First-principles data

## Pb3SnSe4, (110) film, about 12 Å thick ({100} on the underlying cubic axes), with Zn for the outermost Sn
DFT-HSE06 results
calculated E_gap: 1.06 eV

## tetragonal Cs2TeCl4Br2(100) slab (I4/mmm), d_slab = 11.3 Å
DFT-HSE06 results
calculated E_gap: 3.23 eV

## tetragonal Sc2InN3(100) slab (P4/nmm), d_slab = 9.6 Å
DFT-HSE06 results
calculated E_gap: 0.85 eV

## TiZnBi, (001)-oriented slab, thickness ≈ 14 Å, indexed as {001} in the underlying tetragonal cell, Sb substituted for the outermost Bi
DFT-HSE06 results
calculated E_gap: 0.00 eV